compound  case  method  Bader charge of Ir (ground state) [e]  Bader charge of Ir (with the core hole, counting its charge) [e]
(2×2) phase of fcc-site O on Ir(111) at 1/4 ML coverage  surface Ir atom (bonded to 9 Ir, and to O of the adsorbate; 1.2 Å below the adsorbate-free surface's top heavy atom) beside intact adsorbed tBuOH, 0.98 nm⁻² coverage  r²SCAN on r²SCAN+rVV10 geometries  0.13  -0.03